DFT results

r2SCAN run on Hf₃MoZn₂ [P-3m1], (20-21)-oriented surface finished: E_surf = 2.24 J/m2